Computed values

C2F4 (P2_1/c), 3 GPa; HSE06+D3; longest distance from F to its first shell of neighbours 1.316 Å; change in volume -15.41 %
KRbBr2F2 (Cmcm); r2SCAN; longest distance from F to its first shell of neighbours 2.816 Å